Simulation summary

| compound | symmetry | system | functional | change of the net moment by a vacancy [μB] |
|---|---|---|---|---|
| Cd3In2Se6 | R3, rhombohedral | neutral Se monovacancy | r2SCAN+rVV10 | 0.00 |